Computed values

## oxygen vacancy with 2 incorporated fluorine atoms near the interface of amorphous Al2O3 on amorphous In3GaZn2O8, 0.6 Å into the amorphous In3GaZn2O8 from interface 2
r2SCAN results
remark: one site in one model; not checked against measurements
binding energy (positive if bound) relative to 2 free F atoms (charge 0 before and after): 10.96 eV

## oxygen vacancy with 2 incorporated fluorine atoms near the interface of amorphous Al2O3 on amorphous InGaZnO4, 6.4 Å into the amorphous InGaZnO4 from interface 1
r2SCAN results
remark: one site in one model; the defect moves or rebonds away from this site; a lower structure may be missing; not checked against measurements
binding energy (positive if bound) relative to 2 free F atoms (Fermi level at the VBM of amorphous InGaZnO4): 5.01 eV
binding energy (positive if bound) relative to 2 free F atoms (Fermi level at mid-gap of amorphous InGaZnO4): 6.52 eV
binding energy (positive if bound) relative to 2 free F atoms (Fermi level at the CBM of amorphous InGaZnO4): 8.03 eV

## oxygen vacancy with 2 incorporated fluorine atoms near the interface of amorphous Al2O3 on amorphous InGaZn4O7, 0.1 Å into the amorphous Al2O3 from interface 1
HISS results
remark: one site in one model; a nearby site is lower; a lower state of another sort isn't counted; a lower structure may be missing; not checked against measurements
binding energy (positive if bound) relative to 2 free F atoms (Fermi level at the VBM of amorphous InGaZn4O7): 4.77 eV
binding energy (positive if bound) relative to 2 free F atoms (Fermi level at mid-gap of amorphous InGaZn4O7): 8.17 eV

## oxygen vacancy with 2 incorporated fluorine atoms near the interface of amorphous HfO2 on amorphous In3GaZn2O8, 0.5 Å into the amorphous In3GaZn2O8 from interface 2
HISS results
remark: one site in one model; not checked against measurements
binding energy (positive if bound) relative to 2 free F atoms (charge 0 before and after): 10.55 eV